Task: estimate the DD-PBE0 on HSE06 geometries result for Hf-site Sn paired with Hf-site Ca in monoclinic HfO2 (P21/c, no. 14) (charge -1, spin 1/2, about C1 symmetry, nucleus: Hf with 7 O at 2.03 to 2.28 Å, 3.84 Å from the atom with the most spin) (remark: this charge is never the stable one; the isotropic part lacks core polarization).
Answer: isotropic ¹⁷⁷Hf hyperfine coupling a -3.20 MHz and axial ¹⁷⁷Hf hyperfine coupling b (A∥ = a + 2b) 1.79 MHz